Simulation summary

When the gas-phase silylation Ti(N(CH3)2)4 + SiH4 → Ti(N(CH3)2)3(SiH3) + HN(CH3)2 is calculated with PBE0-D3(BJ)//ωB97X-D3(BJ) (remark: not checked against measurements), the ΔH of reaction at 298 K is 70.2 kJ mol⁻¹.
When gaseous iPrOH (name: isopropanol) is calculated with B2GP-PLYP-D3(BJ)//ωB97X-D3(BJ), the vertical ionization energy is 10.53 eV and the adiabatic IE is 9.87 eV.
We ran harmonic transition-state theory on RPBE//rev-vdW-DF2 on the reaction CH3NHC* → CH2NHC* + H* on Ir(111) and found that its log10 of the forward rate coefficient in s⁻¹ at 200 °C is 0.1, its log10 of the forward rate coefficient in s⁻¹ at 300 °C is 2.0, its log10 of the forward rate coefficient in s⁻¹ at 400 °C is 3.4 and its base-10 logarithm of the per-site reverse rate constant in s⁻¹ at 300 °C and unit coverages is 9.5.
When the gas-phase electron-impact dissociative ionization InH3(C2H4) + e⁻ → H⁺ + InH2(C2H4) + 2e⁻ is calculated with CCSD(T)//ωB97X-D3(BJ) (remark: not checked against measurements), the minimum energy thermochemically required for the reaction at 0 K is 16.63 eV.
When MoO2Cl2 adsorbed on a full inhibitor layer of (dimethylamino)trimethylsilane (bound by SiMe3(NMe2) + H* → SiC3H9* + C2H7N; 3.9 per nm²) on amorphous Ta2O5 film surface with an areal OH density of 4.7/nm² (1.27 nm² cell) is calculated with optB88-vdW//r2SCAN+rVV10 (remark: not checked against measurements; one patch of a glass that a learned potential made; the slab has a lower form), the adsorption energy of the intact molecule, negative when bound is -0.53 eV.
When the second intermediate in the aqueous cleavage of the Si-N bond of Si(CH3)(OH)2-NHSiH3 (a cluster model of SiCN) by F⁻ (3 further explicit waters, etchant at 1 mol/L, associative path; at this point: adduct) is calculated with ωB97M-V/SMD//B3LYP-D4, the Si(central)–N(leaving) Wiberg index is 0.34, the central Si atomic charge (IAO) is 1.80 e, the leaving-nitrogen IAO charge is -0.96 e and the WBI(Si–F, new bond) is 0.49.
We ran ωB97X-D3(BJ) on gaseous Mo(NCMe)2 (name: bis(acetonitrile)molybdenum) and found that its Mo–N distance (center to ligand) is 2.104 Å and its N–Mo–N interatomic angle is 180 deg.
When the first transition state in the aqueous cleavage of the Si-Cl bond of Si(OSiH3)(OH)2-Cl (a cluster model of SiO2 with leftover Cl) by HF2⁻ (3 further explicit waters, etchant at 1 mol/L, associative path; at this point: Si-F forms) is calculated with ωB97M-V/SMD//B3LYP-D4, the Si(central)–Cl(leaving) Wiberg index is 0.69, the central Si atomic charge (IAO) is 1.77 e, the leaving-chlorine IAO charge is -0.47 e and the Wiberg bond order of the Si–F bond being formed is 0.21.
We ran DD-PBE0 on HSE06 geometries on C on O's site next to interstitial H in α-quartz SiO2 in P3221 (charge 0, spin 1/2, about C1 symmetry, nucleus: O with 2 Si at 1.61 to 1.62 Å, 2.79 Å from the atom with the most spin) and found that its a_iso(¹⁷O) is -3.94 MHz, its axial component of the ¹⁷O hyperfine tensor, (A∥ − A_iso)/2 is -3.24 MHz, its ¹⁷O CQ is -5.18 MHz and its Voronoi atomic spin population ρ is 0.018 electrons.
We ran rev-vdW-DF2//r2SCAN+rVV10 on the reaction Si-H* + B2H6 → Si-B2H5* + H2 on Si(110) slab with one H adsorbed on each Si atom of the top layer (1.25 nm² cell) (remark: r2SCAN+rVV10 missed its lab check on barriers; a lower path may exist) and found that its activation barrier from the adsorbed state is 1.68 eV and its apparent barrier (transition state vs. separated reactants) is 1.49 eV.
When one Rh adatom on Rh(111) with substitutional Sb at x = 0.25 in the first atomic layer is calculated with transition-state theory on r2SCAN+rVV10 with PBEsol's prefactor (remark: not checked against measurements; the slab's magnetism may be an artefact; the added element's arrangement is assumed), the k_hop per path along the easiest direction (T = 25 °C) is 5.4e+09 s⁻¹, the k_hop per path along the easiest direction (T = 100 °C) is 1.7e+10 s⁻¹ and the k_hop per path along the easiest direction (T = 250 °C) is 6.5e+10 s⁻¹.
When an ordered alloy with Al on 1 of 2 Ga sites in GaN in P63mc (wurtzite structure, neutral GaAlN2 cell of symmetry P3m1, Al fills whole (0001) planes, in tension along [0001], other stresses relaxed) is calculated with DFT-r2SCAN, the lateral strain ε_lat normal to the plane containing the load axis and [2-1-10] at 1% longitudinal tensile strain is -0.2 %, the lateral strain ε_lat normal to the plane containing the load axis and [2-1-10] at 2.5% longitudinal tensile strain is -0.4 %, the lateral strain ε_lat normal to the plane containing the load axis and [2-1-10] at 5% longitudinal tensile strain is -0.8 %, the lateral strain ε_lat normal to the plane containing the load axis and [2-1-10] at 7.5% longitudinal tensile strain is -1.0 %, the lateral strain ε_lat normal to the plane containing the load axis and [2-1-10] at 10% longitudinal tensile strain is -1.2 % and the lateral strain ε_lat normal to the plane containing the load axis and [2-1-10] at 12.5% longitudinal tensile strain is -1.3 %.
We ran rev-vdW-DF2 on r2SCAN+rVV10 geometries on the reaction Si-O + H2 → Si-H + H-O of one molecule with one Si-O bond in organosilicate glass (SiCOH) with CH3/Si = 2/3 (Si27C18O45H54 model) (at one 1.64 Å bond picked for a low transition state, with the attacked Si bonded to 3 O and 1 C, and the leaving O to 2 Si at an angle of 127° to the bond) (remark: not checked against measurements; the glass is a bond-switching model) and found that its pre-reactive complex energy relative to the separated reactants (free molecule and empty glass) is 0.09 eV.
We ran transition-state theory on optB88-vdW//r2SCAN+rVV10 on the reaction O-H* + MoO2Br2 → O-MoO2Br* + HBr on TiN(111) + 1 ML O (next-layer N sites) + 1/3 ML H (on O) (0.93 nm² cell, gas at 10 Pa) (remark: r2SCAN+rVV10 missed its lab check on sticking probabilities; crowded by its periodic images; the adsorbed molecule is an ion; the path was followed in a higher electronic state) and found that its Arrhenius activation energy of the surface reaction starting from the adsorbed state at 250 °C is 0.84 eV and its log10 of the first-order rate constant for reaction of the adsorbed species, in s⁻¹, at 250 °C is 4.4.
When polar orthorhombic HfO2 (space group Pca2_1) with 12.5% of the cations replaced by La and 6.25% by W (stress-free, one quasi-random Hf26La4W2O64 cell, single domain, axis 1 the long one and 3 along the polarization as counted from fluorite) is calculated with DFT (LDA) (remark: not checked against measurements), the d33 piezoelectric coefficient is -4.1 pm/V, the d31 piezoelectric coefficient is -3.3 pm/V, the d32 piezoelectric coefficient is -0.4 pm/V, the d15 piezoelectric coefficient is -1.3 pm/V, the d24 piezoelectric coefficient is 9.3 pm/V and the film piezoelectric modulus d33,f under substrate clamping, along c is -5.35 pm/V.
We ran harmonic transition-state theory on RPBE//rev-vdW-DF2 on I elimination from adsorbed cyclo[CH(SiI)CHCHCHCH] to adsorbed cyclo[CH(Si)CHCHCHCH] plus adsorbed I on the Si-terminated NbSi2(10-12) surface and found that its log10 of the forward rate coefficient in s⁻¹ at 200 °C is 12.5, its log10 of the forward rate coefficient in s⁻¹ at 300 °C is 12.9, its log10 of the forward rate coefficient in s⁻¹ at 400 °C is 13.1 and its base-10 logarithm of the per-site reverse rate constant in s⁻¹ at 300 °C and unit coverages is 5.9.
When wurtzite Al0.75Sc0.25N with Y on 8.33% of the cation sites ((0001) film at +2% biaxial strain, one quasi-random Al32Sc12Y4N48 cell, single domain) is calculated with r2SCAN+rVV10 (remark: this method missed its lab check), the effective thin-film piezoelectric coefficient d33,f (substrate-clamped, along the surface normal) is 15.49 pm/V.
When an O atom (bonded to 3 Ga at 1.80 to 2.05 Å) in amorphous phase of In-Ga-Zn-O with 1:4:1 cation stoichiometry (defect-free, quenched sample 2) is calculated with r2SCAN with semicore states (remark: such values missed their lab check; a learned potential made the glass), the C_Q (e²qQ/h) of ¹⁷O is 5.01 MHz.
When the 4H polytype of SiC (P6₃mc) with phosphorus substituted for 2.78% of its carbon atoms (1.3×10²¹ dopants per cm³) (periodic array of neutral dopants, site beside 4 Si (hexagonal), at the undoped r2SCAN lattice, site symmetry 3m, no spin-orbit coupling) is calculated with LAK on r2SCAN geometries (remark: not checked against measurements; another form is close in energy, and other methods may prefer it), the number of free electrons per dopant atom is 1.
We ran r2SCAN + Kubo-Greenwood on PBEsol geometries on Al randomly substituted for Ta in TaN in #225 (5.8 per 100 lattice sites, or 12% of the Ta sites, atoms at rest, averaged over directions) (remark: not checked against measurements; may be somewhat high, as the method gives the perfect crystal a resistivity too; the perfect host distorts too; part may come from the host's own distortion) and found that its residual (zero-temperature) resistivity is 81.7 μΩ-cm and its specific residual resistivity of the defects ρ0/c is 14 μΩ cm per % of sites.
We ran rev-vdW-DF2 on AlCpI2 adsorbed on Al-terminated Al3Ti(110) (remark: this method missed its lab check on binding energies; some starts fell apart, so it may be short-lived) and found that its ΔG of adsorption at 200 °C and a pressure of 10 Pa, harmonic adsorbate model is -1.04 eV, its ΔG of adsorption at 300 °C and a pressure of 10 Pa, harmonic adsorbate model is -0.76 eV and its ΔG of adsorption at 400 °C and a pressure of 10 Pa, harmonic adsorbate model is -0.48 eV.
When an O atom (bonded to 2 In and 1 Zn at 1.98 to 2.08 Å) in amorphous In-Ga-Zn oxide (In:Ga:Zn = 5:1:6) (defect-free, quenched sample 3) is calculated with LAK on r2SCAN geometries (remark: such values missed their lab check; a learned potential made the glass), the C_Q (e²qQ/h) of ¹⁷O is 4.81 MHz.
When La on Hf's site in monoclinic HfO2 in P21/c (charge +1, spin 1, about C1 symmetry, nucleus: La with 7 O at 2.31 to 2.42 Å, part of the defect, 2.34 Å from the atom with the most spin) is calculated with DD-PBE0 on HSE06 geometries (remark: a lower, rearranged state exists), the Voronoi atomic spin population ρ is 0.039 electrons.
We ran r2SCAN+rVV10 on Zr adatom on a free-standing 1H-WS2 monolayer containing a single top-layer S vacancy (at the transition state for passing through) and found that its height above the mid-plane of the sheet is -0.89 Å, its Bader charge on the Zr atom is 1.54 e, its Hirshfeld moment on Zr is 0.18 μB, its net spin magnetization is 0 μB, its nearest-neighbor Zr–S distance is 2.34 Å and its nearest-neighbor Zr–W distance is 2.60 Å.
We ran DFT-HSE06 on nitrogen incorporated in place of oxygen in an amorphous In-Ga-O network (In-to-Ga ratio of 1 to 2) (at an O site originally bonded to Ga at 1.78 Å, In at 2.05 Å, In at 2.12 Å) (remark: a learned potential made the glass; not checked against measurements, and a related check on crystals missed; the RPA puts such levels lower in energy; one site in one model; includes a lasting rearrangement of the glass) and found that its E_CBM - E(+1/-1) is 1.22 eV.
When the gas-phase reaction SiH2Cl2 + H2O2 → SiHCl2OOH + H2 is calculated with transition-state theory with Eckart tunneling on PW6B95-D3(BJ)//ωB97X-D3(BJ) (remark: the same calculation in ωB97M-V missed its lab check on rates), the log10 of the bimolecular rate constant in cm³/(molecule·s) at 100 °C (high-pressure limit) is -32.0, the log10 of the bimolecular rate constant in cm³/(molecule·s) at 200 °C (high-pressure limit) is -28.4, the log10 of the bimolecular rate constant in cm³/(molecule·s) at 300 °C (high-pressure limit) is -25.9 and the log10 of the bimolecular rate constant in cm³/(molecule·s) at 400 °C (high-pressure limit) is -24.1.
When a single Ni adatom on one layer of pseudomorphic Ni on Cu(100) is calculated with RPBE (remark: the same calculation in r2SCAN+rVV10 missed its lab check on metal adatoms; the added element's arrangement is assumed), the adsorption energy relative to the free atom (negative = bound) is -3.790 eV.
When gaseous ZrH(NHMe)3⁻ (doublet, anion of: hydridotris(methylamido)zirconium) is calculated with ωB97X-D3(BJ) (remark: the ion is at best metastable), the Zr–H distance (center to ligand) is 1.970 Å, the shortest central atom–ligand distance d(Zr–N) is 2.101 Å, the longest Zr–N distance from the central atom to a ligand is 2.110 Å, the smallest ∠(H–Zr–N) is 94 deg, the maximum bond angle θ(H-Zr-N) is 127 deg and the θ_min(N–Zr–N) is 99 deg.
We ran PBEsol on r2SCAN+rVV10 geometries on rutile TiO2 with 1 La for Ti and 1 Ta for Ti in 8 formula units (lowest arrangement found, stress-free, space group P1, the ideal rutile cell's axes a ≤ b) (remark: not checked against measurements; the rutile cell is partly reconstructed) and found that its mean Ta Born charge Z* parallel to a is 6.70 e, its avg. Ta Born effective charge (BEC, bb component) is 6.63 e, its ⟨Z*cc⟩ of Ta is 8.98 e, its mean O Born charge Z* parallel to a is -2.51 e, its avg. O Born effective charge (BEC, bb component) is -2.54 e and its ⟨Z*cc⟩ of O is -3.28 e.
When an O atom (bonded to 2 In and 2 Ga at 1.86 to 2.49 Å) in amorphous phase of In-Ga-Zn-O with 3:2:1 cation stoichiometry (defect-free, quenched sample 1) is calculated with HSE06 on r2SCAN geometries (remark: such values missed their lab check; a learned potential made the glass; the sign means little, as η is near 1), the C_Q (e²qQ/h) of ¹⁷O is -3.27 MHz.
We ran DFT-r2SCAN on La-substituted InGaZnO4 (R3m, 25% of the Zn sublattice, 3.1×10²¹ cm⁻³) (crystal with Ga and Zn in separate layers, periodic array of neutral dopants, at the undoped r2SCAN lattice, no spin-orbit coupling) (remark: not checked against measurements) and found that its number of free electrons per dopant atom is 1.
We ran r2SCAN+rVV10 on polar orthorhombic ZrO2 (space group Pca2_1) with 12.5% of the cations replaced by Gd and 12.5% by Ta (stress-free, one quasi-random Zr24Gd4Ta4O64 cell, uniform polarization reversal with the polar and spacer layers swapping roles) and found that its mean anion shift relative to the cation sublattice is 0.567 Å and its path-averaged dynamical charge of the anion is -1.97 e.